Task: estimate the PBEsol on r2SCAN geometries result for vacancy-mediated Ir diffusion in hexagonal vanadium nitride (VN) [#187] (occupying the N lattice site, associated with a missing N atom) (remark: not checked against measurements; an upper bound; activation energies built on it missed their lab check).
Answer: activation energy for migration in three dimensions 3.88 eV and peak energy of the highest impurity–vacancy exchange step, measured from the most strongly bound impurity–vacancy pair 1.20 eV

Task: estimate the hybrid DFT (HSE06) result for Ir at the Bi position in alpha-bismuth telluride.
Answer: nearest-neighbor Ir-Te distance (charge state 0) 2.68 angstrom and off-center distance of the Ir dopant, charge state 0 0.33 angstrom

Q: What does DFT (r2SCAN) give for a Ga atom (bonded to 5 O; 3.42 Å from the defect) at interstitial H (charge +1; as a hydroxyl; nearest metals Zn at 2.4 Å, In at 2.6 Å, Zn at 2.8 Å, Ga at 3.2 Å and Ga at 3.4 Å) in non-crystalline In–Ga–Zn oxide with [In]:[Ga]:[Zn] = 3:2:1 (remark: such values missed their lab check; a learned potential made the glass)?
A: The ⁷¹Ga quadrupolar coupling constant C_Q is 20.6 MHz and the asymmetry η<sub>Q</sub> of the quadrupole coupling tensor is 0.71.

Q: What does hybrid DFT (HSE06) give for a Na–Ag defect pair (Na<sub>Zn</sub>–Ag<sub>Zn</sub>) in zinc oxide (ZnO) (charge -1, spin 1/2, about Cs symmetry, nucleus: O with 4 Zn at 1.96 to 1.98 Å, 4.9 Å from the atom with the most spin, mean of 2 alike) (remark: sensitive to the k-mesh)?
A: The ¹⁷O A-tensor eigenvalue of smallest magnitude is -0.61 MHz, the ¹⁷O A-tensor eigenvalue of intermediate magnitude is -0.66 MHz, the principal component of A(¹⁷O) with the largest absolute value is -5.01 MHz and the core-polarisation term of the isotropic ¹⁷O HFCC is 1.11 MHz.

Task: estimate the HSE06 on r2SCAN+rVV10 geometries result for an α-In2Se3-type monolayer of In2S2Se (S-In-S-In-Se from the bottom) (relaxed from a polar start, fourfold metal below and sixfold above) (remark: not checked against measurements; another form is lower than the polar one).
Answer: out-of-plane 2D polarization (positive upward) -12.99 pC/m and electrostatic potential difference (top vacuum minus bottom vacuum) -1.467 V

Q: What does transition-state theory with Eckart tunneling on r2SCAN-D4//ωB97X-D3(BJ) give for the gas-phase ligand exchange WH2Cp2 + AlI3 → WHCp2I + AlHI2 (remark: not checked against measurements; the pair may be trapped as a complex)?
A: The common logarithm of the high-pressure limiting rate coefficient in cm³ molecule⁻¹ s⁻¹ at 100 °C is -21.1, the common logarithm of the high-pressure limiting rate coefficient in cm³ molecule⁻¹ s⁻¹ at 200 °C is -20.1, the common logarithm of the high-pressure limiting rate coefficient in cm³ molecule⁻¹ s⁻¹ at 300 °C is -19.4 and the common logarithm of the high-pressure limiting rate coefficient in cm³ molecule⁻¹ s⁻¹ at 400 °C is -18.9.

Q: What does r2SCAN+rVV10 on rescaled r2SCAN geometries give for F trapped at a vacancy of W in hexagonal tungsten carbide (WC) [#187] (F with 2 W and 6 C neighbors, including W vacancy formation, chemical potentials from gaseous F<sub>2</sub> for F and the pure element for W) (remark: not checked against measurements)?
A: The solution energy without ZPE correction is 5.38 eV and the E<sub>sol</sub> incl. r2SCAN ZPE is 5.44 eV.

Task: estimate the HSE06 (partly with r2SCAN force constants) + T-matrix and Boltzmann transport result for La substituting for In (La<sub>In</sub>) in indium nitride (InN) (neutral, defect concentration 1 × 10²⁰ cm⁻³) (remark: the same calculation in r2SCAN missed its lab check).
Answer: κ<sub>lat</sub> perpendicular to c at room temperature 76.7 W/m-K and lattice thermal conductivity along the c axis at room temperature 76.7 W/m-K